Simulation summary

Calculations on SiO2 [Ibam] (-3.6% uniaxial strain along [100]) with r²SCAN+D4 yield an orientationally averaged electronic relative permittivity ε_r,∞ of 2.398 and a long-wavelength index of refraction (isotropic average) of 1.549. When unstrained SiO2 (amorphous) is measured, the electronic permittivity is 2.13 and the refractive index is 1.46 (infrared). With GGA-PBEsol, we obtain for K2Tl3InBr6 [C2] (+1.5% biaxial strain in the (001) plane, other dimensions held) an elastic strain energy of 1.922 meV per atom and a half-trace of the in-plane stress tensor (compression negative) of 0.567 GPa. With GGA-PBEsol, we obtain for ordered Sn0.625Ge0.375 [P1] a calculated bandgap of 0.0 eV. With HSE12+SOC, we obtain for In4Ga3P2As5 [R3m] a calculated bandgap of 0.6 eV. Calculations on Ba2CdO3 [P-3m1] with LDA (VWN) yield a harmonic average of the effective mass of holes over crystal directions of 0.956 m₀. With r²SCAN, we obtain for Zn4Cu [I4/mmm] (on the lattice of Pt4Cu) an average DOS within approximately ±0.2 eV of the Fermi level of 0.273 states/eV per atom. With r²SCAN+rVV10, we obtain for BeHg3TeS3 [R3m] (-2.4% uniaxial strain along [1-100], other dimensions held) a calculated bandgap of 0.7 eV. Calculations on Sb2OSe2 [C2/m] with MACE-MPA-0+D3(BJ) (machine-learned potential) (remark: without LO-TO splitting) yield a maximum zone-center phonon frequency (no LO-TO splitting) of 520 1/cm. With r²SCAN, we obtain for Au4CuGa [Cmmm] a λ of 0.759 and an electronic mean free path at T = 300 K of 6.663 nm. With r²SCAN+SOC, we obtain for CaAg4Zn2 [I4/mmm] an E_form of -0.2 eV atom⁻¹. With GGA-PBEsol, we obtain for Cd3Be2Se2Te3 [R3m] a volume per atom of 27 Å³ per atom. With r²SCAN+rVV10, we obtain for SnZnTe2 [P3m1] an a-axis length of 4.276 angstrom, a length of lattice vector c of 16.78 angstrom, a ρ_calc of 5.490 g/cc and an avg. NN distance r_NN of 2.703 angstrom. Calculations on Pb4CGe3 [P-4m2] (+3% biaxial strain in the (001) plane) with vdW-DF3-opt2 yield an average DOS within approximately ±0.2 eV of the Fermi level of 0.271 states/eV per atom, an elastic strain energy of 8.663 meV per atom and a half-trace of the in-plane stress tensor (compression negative) of 1.585 GPa. Calculations on TaMoVCrC2 [P4mm] with HSEsol yield a calculated bandgap of 0.0 eV. With HSE, we obtain for θ-MnN [I4/mmm] (+2.4% biaxial strain in the (001) plane) a magnetization M of 0.0 μB per atom. Calculations on Ba2Mg2P2O [I4/mmm] with SCAN (remark: doubtful: it includes the strain energy of another functional's geometry) yield an E_form of -1.6 eV atom⁻¹. Calculations on CaNiSn3 [I4mm] with MS-B86bl yield an average DOS within approximately ±0.2 eV of the Fermi level of 0.323 states/eV per atom. Calculations on BaTiF6 [Cmme] (on the lattice of BaZrF6) with HSE (remark: without LO-TO splitting) yield a maximum zone-center phonon frequency (no LO-TO splitting) of 552 1/cm. Calculations on La2Cu2In [Immm] with PET-OMat-S (machine-learned potential) yield an arithmetic mean of the Voigt and Reuss shear moduli of 19.95 GPa, a VRH Young's modulus of 53.18 GPa, a ν_H of 0.333, a polycrystalline longitudinal elastic wave velocity v_l of 3.327 km/s, a polycrystalline transverse sound velocity of 1.665 km/s and a θ_D from the mean sound velocity of 192.8 K. Calculations on ZrSi3C4 [Amm2] with PET-OMAD-S (machine-learned potential) yield a volume per atom of 12 Å³ per atom. With mBEEF, we obtain for AgIn2NiBi2 [F222] a volume per atom of 22 Å³ per atom. Calculations on ordered In0.2Ga0.8P0.8Sb0.2 [R3m] with HSE yield a calculated minimum direct band gap of 0.563 eV and a harmonic average of the effective mass of holes over crystal directions of 0.197 m₀. With GGA-PBEsol, we obtain for TiRuAuSn [I-4m2] a B_0 of 181 GPa. Calculations on Cs2NiF5 [P4/mmm] with GGA-PBEsol (remark: doubtful) yield a conduction-band effective mass of 6.40 m₀.